{"formula": "GeO", "sg": "I4/m", "xc": "r2SCAN+rVV10", "dNN(Ge–O) [Å]": 1.93}
{"formula": "CaTeO3", "sg": "P21/c", "xc": "r²SCAN", "shear modulus [GPa]": 20.1, "Young's modulus E [GPa]": 49.1, "Poisson ratio": 0.22, "crystallographic density Dx [g/cc]": 4.19, "bulk modulus [GPa]": 24.7, "universal anisotropy index A^U": 1.5}
{"formula": "KCo(HCO2)3", "sg": "C2/c", "xc": "r2SCAN+U", "valence band effective density of states Nv at 300 K [cm⁻³]": 5.6e+20, "energy separation to the next valence band of the same spin [eV]": 0.00, "energy distance to the opposite-spin VBM [eV]": 0.12}
{"formula": "Ac2GaAlO6", "sg": "Fm-3m", "xc": "r2SCAN + SOC", "r²SCAN energy gap with spin-orbit interaction [eV]": 4.60}